Computed values

At the transition-state theory with Eckart tunneling on PBE0-D3(BJ)//ωB97X-D3(BJ) level, the gas-phase oxygen transfer NbCp(CO)3 + N2O → NbOCp(CO)3 + N2 (remark: the same calculation in ωB97M-V missed its lab check on rates; overstated, as the saddle lies below the reactants; a far lower saddle may exist) shows a log10 of the rate constant in cm³ molecule⁻¹ s⁻¹ (100 °C, high-pressure limit) of -14.3, a log10 of the rate constant in cm³ molecule⁻¹ s⁻¹ (200 °C, high-pressure limit) of -14.1, a log10 of the rate constant in cm³ molecule⁻¹ s⁻¹ (300 °C, high-pressure limit) of -13.9 and a log10 of the rate constant in cm³ molecule⁻¹ s⁻¹ (400 °C, high-pressure limit) of -13.8.
At the HISS level, a Si dangling bond (backed by two Si and one Ge, a centre of the Pb family) near the interface of Si0.5Ge0.5(001)/SiO2 interface with Si0.5Ge0.5 pseudomorphically strained to Si (0.9 Å into the Si0.5Ge0.5 from interface 1, total charge 0, reaction: Si-H + H′2 → Si-H′ + HH′) (remark: one path at one site in one model; the products have a lower arrangement; the same calculation in HSE06 missed its lab check) shows an energy of the final state relative to the neutral passivated site alone and H2 in the gas of 0.20 eV.